Simulation summary

According to rVV10, CaAl<sub>2</sub>S<sub>4</sub> (calcium thioaluminate) in #166 (+4.5% shear deformation between [1-100] and [0001]) has an elastic strain energy of 2.125 meV per atom and a τ of 0.691 GPa. According to r²SCAN+D3(BJ), CaMgAsCl in R-3m has a lowest optical-branch frequency at the BZ center (negative for an imaginary mode) of 74.15 cm-1. At the r²SCAN-L level, In<sub>2</sub>Sc<sub>2</sub>YN<sub>5</sub> in #166 (under biaxial strain of -2.25% in the (0001) plane, other dimensions fixed) shows a calculated band gap of 1.41 eV. At the HSE06 level, Sc<sub>4</sub>AsTe<sub>3</sub> in #65 (lattice parameters set to La<sub>4</sub>AsTe<sub>3</sub> values) shows a calculated band gap of 0.00 eV. According to PET-OMat-S (machine-learned potential), MoTa<sub>3</sub>O<sub>6</sub> in #146 (remark: doubtful: the cell is unstable against strain in DFT) has a K<sub>0</sub> of 220 GPa. According to LDA, ordered Mg<sub>1.5</sub>Zn<sub>0.5</sub>Ag in #65 has an electronic density of states near the Fermi level (within about 0.2 eV) of 0.284 states/eV per atom. According to HSE06, CuCdTeF in #129 has a calculated band gap of 0.00 eV. At the BEEF-vdW level, TlAlK<sub>2</sub>Te<sub>4</sub> in #121 shows a calculated smallest direct gap of 0.711 eV.